Simulation summary

According to r2SCAN+rVV10, monoclinic Br2 F3 Tl5 [C2/m, #12] has an atomic volume of 25.6 Å³/atom.
According to r2SCAN+rVV10, rhombohedral Ca1 Se2 Sn1 [R$\bar{3}$m, #166] has an electron effective mass in the ab plane of 0.20 m_e and a m$_{e}$* along c of 0.65 m_e.
According to DFT (r2SCAN), CaMgGe [P-62m] has an atomic volume of 23.0 Å³/atom.
At the DFT (r2SCAN) level, tetragonal Mg1 Ni2 Zr1 [P4/mmm, #123] shows an ε″ (interband, 3 eV) of 13 and an ε″ (interband, 5 eV) of 8.0.
According to hybrid DFT (HSE06), orthorhombic Ba1 O6 Si2 Sn1 [Cmcm, #63] has a calculated bandgap of 4.65 eV.
At the DFT (r2SCAN) level, Y2Ni5Si4 [Fmmm] shows a density of states at the Fermi energy of 0.62 per eV per atom.
According to DFT (r2SCAN), orthorhombic Ag1 Ca1 S3 Sc1 [Cmcm, #63] has a calculated bandgap of 1.59 eV.
At the r2SCAN+U level, wolframite-type MnMoO$_{4}$ shows an electron DOS mass m$_{de}$ of 3.5 m_e, a conduction band effective density of states N$_{c}$ at 300 K of 1.7e+20 cm⁻³, a separation between the lowest conduction band and the next one of the same spin of 0.05 eV, a valence-band hole effective mass of 4.6 m_e, a hole DOS effective mass of 9.0 m_e and an effective density of states in the valence band at 300 K of 6.8e+20 cm⁻³.
According to DFT (r2SCAN), tetragonal Bi4 Pd1 Si2 Ti8 [I$\bar{4}$2m, #121] has a Bi 6s orbital occupancy per atom of 1.7, an E$_{F}$-referenced center of mass of the occupied Bi 6s partial DOS of -11.66 eV, a Bi 6p orbital occupancy per atom of 3.7 and an E$_{F}$-referenced center of mass of the occupied Bi 6p partial DOS of -3.39 eV.
At the r2SCAN+rVV10 level, triclinic Gd1 P2 Rb1 S6 [P$\bar{1}$, #2] shows a depth of the opposite-spin VBM below the overall VBM of 0.01 eV and an E$_{CBM}$(opposite spin) − E$_{CBM}$ of 0.27 eV.
At the DFT (r2SCAN) level, monoclinic Sn2 Y3 Zn4 [C2/m, #12] shows an yttrium 4d density of states at the Fermi energy per eV per yttrium atom of 0.70, a zinc 3d density of states at the Fermi energy per eV per zinc atom of 0.008, a tin 5s density of states at the Fermi energy per eV per tin atom of 0.005 and a tin 5p density of states at the Fermi energy per eV per tin atom of 0.15.
At the DFT (r2SCAN) level, monoclinic Ac1 As2 O8 Rh1 [C2/m, #12] shows a ΔE$_{hull}$ of 42 meV/atom, an E$_{coh}$ of 4.96 eV/atom, a mass density of 6.11 g/cc and an E$_{form}$ (SOC) of -1.839 eV/atom.
At the r2SCAN+rVV10 level, monoclinic Ge1 K1 Rb1 S2 Se1 [C2/m, #12] shows a stiffness matrix element C$_{46}$ of -0.9 GPa.
According to hybrid DFT (HSE06), orthorhombic Li1 Mg1 O4 Rh1 [Imma, #74] has a calculated bandgap of 1.88 eV.
At the DFT (r2SCAN) level, rhombohedral Au4 La1 Mg1 Sc2 [R$\bar{3}$m, #166] shows a calculated E$_{g}$^SOC of 0.00 eV.
At the r2SCAN+U level, rhombohedral Na1 O8 S2 V1 [R$\bar{3}$, #148] shows a hole effective mass in the ab plane of 4.2 m_e.
At the DFT (r2SCAN) level, orthorhombic Co1 In1 Sc1 [Pnma, #62] shows a formation energy per atom of -0.27 eV/atom.
According to DFT (r2SCAN), Ta3V2W4 [P-3m1] has a reflectivity at 450 nm of 55 %, a reflectivity at 550 nm of 57 %, a reflectivity at 633 nm of 58 % and a reflectivity at 650 nm of 58 %.
According to r2SCAN+U shifted to the HSE06 gap, monoclinic Co1 O6 Ru1 Sr2 [C2/m, #12] has a n$_{b}$(589 nm) of 2.67, a refractive index at 589 nm for light polarized nearly perpendicular to the ab plane of 2.69 and an index of refraction at 589 nm along a principal axis tilted 3° from a of 3.52.
At the DFT (r2SCAN) level, monoclinic Cr4 Rb1 Se8 Ti1 [C2/m, #12] shows a distance between the nearest chromium and selenium atoms of 2.50 Å, a distance between the nearest titanium and selenium atoms of 2.58 Å and a distance between the nearest rubidium and selenium atoms of 3.58 Å.
At the DFT (r2SCAN) level, rhombohedral Co2 Cu1 Hf4 Ir1 [R$\bar{3}$m, #166] shows a compression modulus of 164 GPa.
According to r2SCAN+rVV10, AgCN [R3m] has a hole effective mass in the ab plane of 1.8 m_e and a m*$_{h}$,∥c of 1.0 m_e.
According to r2SCAN+rVV10 shifted to the HSE06 gap, orthorhombic F2 Nb1 Rb5 S4 [Amm2, #38] has a RI at 589 nm (along a) of 1.91, a n$_{b}$(589 nm) of 1.90 and a refractive index for 589 nm light polarised parallel to the c-axis of 1.92.
According to DFT (r2SCAN), tetragonal Fe4 Pd5 Pt1 [P4/mmm, #123] has an unscreened plasma frequency of 6.24 eV, a root-mean-square Fermi velocity of 5.62 ×10⁵ m/s, a bulk resistivity × electron mean free path of 8.41 ×10⁻¹⁶ Ω m², a smallest principal plasma frequency of 4.94 eV, a highest plasma frequency ω$_{p}$ in any direction of 6.79 eV and a resistivity × MFP along the best axis of 6.72 ×10⁻¹⁶ Ω m².